DFT results

According to PBE+D3(BJ), Bi₂Sb₂Se₃Te₃ [Pm] has a length of lattice vector a of 7.280 Å, a length of lattice vector b of 4.204 Å, a c-axis lattice parameter of 10.08 Å, a D_calc of 7.106 g cm⁻³, a mean nearest-neighbour (NN) spacing of 2.905 Å and a conventional unit-cell parameter β of 103.9 deg.
At the DFT (PBEsol) level, LiCaH3 [Pm-3m] (remark: doubtful) shows a one-third of the trace of the high-frequency dielectric tensor of 5.470 and a zero-frequency electronic refractive index (directional average) of 2.339.